compound; functional; remark; n-SBH [eV]; p-SBH [eV]
rhombohedral PtCoO2 (0001)/cubic MgIn2S4 (100) interface; r²SCAN+rVV10 with HSE06 band edges; this method failed a lab check: a barrier's change between two metals on one substrate; 1.12; 1.61
cubic LaBi (100)/orthorhombic CaB2O4 (101) interface; r²SCAN+rVV10 with HSE06 band edges; this method failed a lab check: a barrier's change between two metals on one substrate; 2.48; 4.74
trigonal TiSe2 (0001)/hexagonal Zr2N2S (0001) interface; r²SCAN+rVV10 with HSE06 band edges; this method failed a lab check: a barrier's change between two metals on one substrate; 1.24; 0.190
cubic Nb (110)/orthorhombic YScO3 (100) interface, lattice match 2; r²SCAN+rVV10 with HSE06 band edges; this method failed a lab check: a barrier's change between two metals on one substrate; 1.74; 4.56
hexagonal YGa2 (11-20)/hexagonal PbI2 (0001) [4H polytype] interface; r²SCAN+rVV10 with HSE06 band edges; this method failed a lab check: a barrier's change between two metals on one substrate; -0.469; 2.67
monoclinic Pt3Si (10-1)/tetragonal CuBSe2 (101) interface; r²SCAN+rVV10 with HSE06 band edges; this method failed a lab check: a barrier's change between two metals on one substrate; 1.78; 0.564
cubic Pd (110)/monoclinic Al2O3 (100) interface; r²SCAN+rVV10 with HSE06 band edges; this method failed a lab check: a barrier's change between two metals on one substrate; 2.70; 3.94
TiSi contact on Si (111); r²SCAN with HSE06 band edges; -; 0.440; 0.679